Simulation summary

r2SCAN+D3(BJ)-ATM run on Ca4PBiBrCl (P2/m) finished: volume = 28.8 Å³/atom
GGA-PBEsol run on scheelite scandium vanadate, biaxially strained by +0.75% in the (001) plane finished: static dielectric constant = 24.2
r²SCAN run on Ba2SrIn4O9 (R32) finished: mean electronic relative permittivity = 4.217, long-wavelength refractive index (mean over directions) = 2.054, birefringence (extraordinary less ordinary index) = 0.046
MN15 run on KRhSe2 (R-3m), in the unit cell of RbRhSe2 finished: calculated band gap = 3.01 eV
GGA-PBEsol run on HfRuGa5 (P4/mmm) finished: density of states within about 0.2 eV of the Fermi level = 0.369 states/eV per atom, shear modulus (Hill average) = 49.12 GPa, Young's modulus (Hill average) = 130.0 GPa, elastic constant C11 = 199.1 GPa, elastic constant C12 = 55.94 GPa, elastic constant C13 = 99.89 GPa
HISS run on TaV2SiC4 (P3m1), biaxially strained by -2% in the (10-10) plane finished: density of states within about 0.2 eV of the Fermi level = 0.370 states/eV per atom, energy relative to the unstrained cell = 12.27 meV/atom, mean in-plane stress, positive in tension = -8.546 GPa
HSE run on BaAgCl6 (R-3m) finished: formation energy = -0.96 eV/atom
MACE-MPA-0 (machine-learned potential) run on HfTa2N (P4/nmm) finished: elastic constant C44 = 77.78 GPa, Poisson's ratio (Hill average) = 0.347, longitudinal speed of sound in a polycrystal = 4.605 km/s, transverse speed of sound in a polycrystal = 2.229 km/s, elastic Debye temperature = 302.7 K
r²SCAN run on FrLi3S2 (P-3m1), biaxially strained by -1% in the (10-10) plane (remark: without LO-TO splitting) finished: highest zone-center phonon = 668 cm-1
PET-MAD-S 1.6 (machine-learned potential) run on SrAgIn2Ge (I4mm) finished: volume = 24.8 Å³/atom
GGA-PBEsol run on Ba2ZnH6 (P-3m1), +2.4% biaxial strain in the (0001) plane finished: calculated band gap = 1.20 eV
LDA run on ordered CdS0.5Se0.5 (P-4m2), biaxially strained by +4.5% in the (110) plane finished: energy relative to the unstrained cell = 13.97 meV/atom, mean in-plane stress, positive in tension = 1.953 GPa